Calculated properties

TlCdCl2F (space group P21/m) by HSE06 => calculated 1L band gap 4.96 eV
orthorhombic Sc₅WRu₆ (space group Cmmm), (010)-oriented surface, top layer 2 Sc, then 2 Ru by r2SCAN => mean of the two principal surface stresses (tension positive) 1.0 N/m
TaVO5 (space group P21/c), interstitial O, in the growth that favours it most by r²SCAN with HSE06 band edges => defect formation enthalpy with the Fermi energy at midgap 2.51 eV
monoclinic zirconium(IV) oxide, Sr dopant on a Zr site adjacent to a La dopant on a Zr site (Sr_Zr–La_Zr) by HSE06 => binding energy of the complex (La_Zr′ + Sr_Zr′′ -> (La_Zr-Sr_Zr)′′′, positive if bound) -0.18 eV